With DFT (r2SCAN), we obtain for a B_C-Cl_C pair in 4H-carborundum (4H polytype, charge 0, on the C site with 4 Si at 1.88 to 1.90 Å and the C site with 4 Si at 1.89 Å, atom: B with 4 Si at 1.85 to 1.93 Å, part of the defect) a net Bader charge on B in the ground state of -2.62 e.